Calculated properties

crystal; symmetry; method; result
Sr2Zn17; R-3m; r2SCAN; "unscreened plasma frequency 4.34 eV; v_F,rms 6.11 ×10⁵ m/s; ρλ 17.3 ×10⁻¹⁶ Ω m²; ħω_p,min 4.31 eV; maximum plasma frequency 4.41 eV; product of bulk resistivity and mean free path (ρ_0λ) along the optimal axis 16.5 ×10⁻¹⁶ Ω m²"
tetragonal MnRu₄Al₅; P4/mmm; r2SCAN; "unscreened plasma frequency 4.85 eV; v_F,rms 4.48 ×10⁵ m/s; ρλ 10.9 ×10⁻¹⁶ Ω m²; ħω_p,min 3.34 eV; maximum plasma frequency 5.45 eV; product of bulk resistivity and mean free path (ρ_0λ) along the optimal axis 8.64 ×10⁻¹⁶ Ω m²"
cubic ZrRuRhIn; F4̄3m; r2SCAN; "unscreened plasma frequency 1.93 eV; v_F,rms 5.11 ×10⁵ m/s; ρλ 72.2 ×10⁻¹⁶ Ω m²"
tetragonal YPd₉Zn₂; P4/mmm; r2SCAN; "unscreened plasma frequency 3.86 eV; v_F,rms 3.10 ×10⁵ m/s; ρλ 12.5 ×10⁻¹⁶ Ω m²; ħω_p,min 3.28 eV; maximum plasma frequency 4.12 eV; product of bulk resistivity and mean free path (ρ_0λ) along the optimal axis 11.2 ×10⁻¹⁶ Ω m²"
monoclinic V₄Mo₂Ga₃C₃; C2/c; r2SCAN; "unscreened plasma frequency 3.41 eV; v_F,rms 3.23 ×10⁵ m/s; ρλ 14.9 ×10⁻¹⁶ Ω m²; ħω_p,min 1.99 eV; maximum plasma frequency 3.95 eV; product of bulk resistivity and mean free path (ρ_0λ) along the optimal axis 11.5 ×10⁻¹⁶ Ω m²"
tetragonal Ba₂Pd₄Ge₃Sb; P4̄m2; r2SCAN; "unscreened plasma frequency 3.86 eV; v_F,rms 4.86 ×10⁵ m/s; ρλ 17.9 ×10⁻¹⁶ Ω m²; ħω_p,min 2.34 eV; maximum plasma frequency 4.43 eV; product of bulk resistivity and mean free path (ρ_0λ) along the optimal axis 13.4 ×10⁻¹⁶ Ω m²"
ZrVB4; P6/mmm; r2SCAN; "unscreened plasma frequency 5.85 eV; v_F,rms 6.25 ×10⁵ m/s; ρλ 9.19 ×10⁻¹⁶ Ω m²; ħω_p,min 5.01 eV; maximum plasma frequency 6.22 eV; product of bulk resistivity and mean free path (ρ_0λ) along the optimal axis 8.23 ×10⁻¹⁶ Ω m²"
PdCu4Au5; P4/mmm; r2SCAN; "unscreened plasma frequency 6.87 eV; v_F,rms 9.82 ×10⁵ m/s; ρλ 10.8 ×10⁻¹⁶ Ω m²; ħω_p,min 6.79 eV; maximum plasma frequency 7.03 eV; product of bulk resistivity and mean free path (ρ_0λ) along the optimal axis 10.2 ×10⁻¹⁶ Ω m²"
tetragonal BaCaGa; I4mm; r2SCAN; "unscreened plasma frequency 2.27 eV; v_F,rms 5.07 ×10⁵ m/s; ρλ 51.8 ×10⁻¹⁶ Ω m²; ħω_p,min 1.93 eV; maximum plasma frequency 2.42 eV; product of bulk resistivity and mean free path (ρ_0λ) along the optimal axis 45.0 ×10⁻¹⁶ Ω m²"
triclinic Rh₁₃Al₂; P1̄; r2SCAN; "unscreened plasma frequency 3.26 eV; v_F,rms 2.36 ×10⁵ m/s; ρλ 12.3 ×10⁻¹⁶ Ω m²; ħω_p,min 2.68 eV; maximum plasma frequency 3.94 eV; product of bulk resistivity and mean free path (ρ_0λ) along the optimal axis 9.45 ×10⁻¹⁶ Ω m²"
triclinic WNi₆Pt₂; P1̄; r2SCAN; "unscreened plasma frequency 2.54 eV; v_F,rms 1.67 ×10⁵ m/s; ρλ 14.9 ×10⁻¹⁶ Ω m²; ħω_p,min 2.36 eV; maximum plasma frequency 2.69 eV; product of bulk resistivity and mean free path (ρ_0λ) along the optimal axis 13.4 ×10⁻¹⁶ Ω m²"
monoclinic BaMg₁₁Zn; C2/m; r2SCAN; "unscreened plasma frequency 4.07 eV; v_F,rms 6.49 ×10⁵ m/s; ρλ 21.0 ×10⁻¹⁶ Ω m²; ħω_p,min 3.50 eV; maximum plasma frequency 4.89 eV; product of bulk resistivity and mean free path (ρ_0λ) along the optimal axis 15.4 ×10⁻¹⁶ Ω m²"